First-principles data

Compound & Case & Theory & Remark & Isotropic C-13 hyperfine coupling of the atom with the most spin (charge state 0) [MHz] \\
\hline
Si vacancy with added 3 H near the interface of nitrided SiO2 on 4H-SiC(11-20) & d = 2.2 Å into 4H-SiC from interface 1 & HSE & one site in one model; this method missed its lab check & 91.4 \\